First-principles data

Mn2CrGeS6 (R3), +4.5% uniaxial strain along [0001] by optB88-vdW -> magnetic moment 0.60 Bohr magnetons per atom
VFe2C (Pna21), -2.25% uniaxial strain along [100] by DFT (PBEsol) -> magnetic moment 0.29 Bohr magnetons per atom